At the MACE-MPA-0 (machine-learned potential) level, Cs₃S₂Se₂Ta (#42) (remark: without LO-TO splitting) shows a highest zone-center phonon of 405 cm-1.
According to HSE06, intermetallic NiCuIn (#216) (remark: without LO-TO splitting) has a highest zone-center phonon of 212 cm-1.
At the HSE03 level, LaMn₂Os₂P₄Y (#21) (remark: without LO-TO splitting) shows a highest zone-center phonon of 484 cm-1.
According to CHGNet 0.3.0 (machine-learned potential), ordered ZnS₀.₅Te₀.₅ (#156) (remark: without LO-TO splitting) has a highest zone-center phonon of 263 cm-1.
At the PBEsol level, tantalum tungsten vanadium carbide (Ta₂WVC₄) (#38) (remark: without LO-TO splitting) shows a highest zone-center phonon of 718 cm-1.
At the SevenNet-l3i5 (machine-learned potential) level, InSiTe₄TlZn (#23) (+0.5% uniaxial strain along [100]) (remark: without LO-TO splitting) shows a highest zone-center phonon of 326 cm-1.
At the PBEsol level, Ti2NbNi (P4/mmm) (remark: without LO-TO splitting) shows a highest zone-center phonon of 264 cm-1.
At the PBEsol level, Br₂Cs₂I₄NaRh (#12) (on the lattice of Rb2NaRhI4Br2) (remark: without LO-TO splitting) shows a highest zone-center phonon of 243 cm-1.
According to MACE-MPA-0 (machine-learned potential), Ti4NbCo (P4/mmm) (+2.25% shear strain between [001] and [100]) (remark: doubtful: it relaxed to a cell whose proportions differ from the given one's by over 8%; without LO-TO splitting) has a highest zone-center phonon of 262 cm-1.
At the PBEsol level, ordered Ta₀.₅Nb₀.₅Pd₂ (#47) (remark: without LO-TO splitting) shows a highest zone-center phonon of 206 cm-1.
At the PBEsol level, Ru2CuAl3 (Cmmm) (on the lattice of Ru2AuAl3) (remark: without LO-TO splitting) shows a highest zone-center phonon of 358 cm-1.
At the PBEsol level, barium zinc oxide (BaZnO₂) (#152) (-3% uniaxial strain along [1-100]) (remark: without LO-TO splitting) shows a highest zone-center phonon of 632 cm-1.
According to PBEsol+D3, bismuth aluminum fluoride (BiAlF₆) (#148) (at 16 GPa) (remark: without LO-TO splitting) has a highest zone-center phonon of 667 cm-1.
At the PET-OMat-S (machine-learned potential) level, yttrium indium gallium phosphide (Y₆In₂GaP₃) (#12) (+1% biaxial strain in the (010) plane) (remark: without LO-TO splitting) shows a highest zone-center phonon of 302 cm-1.
According to PBEsol, AgFPbSe (#129) (-0.5% biaxial strain in the (001) plane) (remark: without LO-TO splitting) has a highest zone-center phonon of 249 cm-1.
According to PBEsol, In6NP4As (P3m1) (at 0.5 GPa) (remark: without LO-TO splitting) has a highest zone-center phonon of 489 cm-1.
At the PBEsol level, ordered Mg₀.₅Zn₀.₅Te (#115) (-1.5% biaxial strain in the (001) plane) (remark: without LO-TO splitting) shows a highest zone-center phonon of 306 cm-1.
At the r²SCAN level, ordered Sn₀.₃₇₅Si₀.₁₂₅Ge₀.₅ (#25) (remark: without LO-TO splitting) shows a highest zone-center phonon of 354 cm-1.
According to HSE06, ordered TaW₀.₅Mo₀.₅ (#225) (remark: without LO-TO splitting) has a highest zone-center phonon of 226 cm-1.
At the r²SCAN level, stannite-type Ag₂S₄SnZn (+0.5% biaxial strain in the (110) plane) (remark: without LO-TO splitting) shows a highest zone-center phonon of 336 cm-1.
At the PBEsol level, O₆TeTiZn (#149) (remark: without LO-TO splitting) shows a highest zone-center phonon of 653 cm-1.
According to HSE06, Al₂Ga₃P₂Sb₃ (#160) (+1% biaxial strain in the (0001) plane) (remark: without LO-TO splitting) has a highest zone-center phonon of 387 cm-1.
According to MACE-MPA-0 (machine-learned potential), L12 ZrPt3 (Pm-3m) (+1.5% biaxial strain in the (001) plane, other dimensions held) (remark: without LO-TO splitting) has a highest zone-center phonon of 171 cm-1.
At the EAM (force field) level, WCo3Al2 (P4/mmm) (+0.75% biaxial strain in the (001) plane) (remark: doubtful: it relaxed to a cell whose proportions differ from the given one's by over 8%; without LO-TO splitting) shows a highest zone-center phonon of 292 cm-1.
According to PBEsol, MoSi2-type PdTi₂ (#139) (-0.75% uniaxial strain along [100]) (remark: without LO-TO splitting) has a highest zone-center phonon of 320 cm-1.
At the PBEsol level, titanium vanadium silicide (TiVSi₂) (#26) (remark: without LO-TO splitting) shows a highest zone-center phonon of 488 cm-1.
At the PBEsol level, AlGa₃P₂Sb₂ (#35) (+4.5% uniaxial strain along [001], other dimensions held) (remark: without LO-TO splitting) shows a highest zone-center phonon of 363 cm-1.
According to PBEsol, strontium sulfide (SrS₃) (#113) (remark: without LO-TO splitting) has a highest zone-center phonon of 451 cm-1.
According to r²SCAN, stannite-type CdCu₂SiTe₄ (-2% uniaxial strain along [100]) (remark: without LO-TO splitting) has a highest zone-center phonon of 353 cm-1.
At the PET-OMAD-S (machine-learned potential) level, intermetallic ZnAu₂Al (#8) (remark: without LO-TO splitting) shows a highest zone-center phonon of 262 cm-1.
At the MACE-MPA-0 (machine-learned potential) level, Ge₂S₇Sc₂ (#12) (remark: without LO-TO splitting) shows a highest zone-center phonon of 362 cm-1.
At the PET-OMat-S (machine-learned potential) level, ilmenite-type MnNiO3 (R-3) (remark: without LO-TO splitting) shows a highest zone-center phonon of 618 cm-1.